V6O11F [P1] was studied in r2SCAN+U, where its hole effective mass along a direction 20° from [1−10] equals 1.9 m0 and its hole effective mass along a direction 9° from [110] equals 2.6 m0.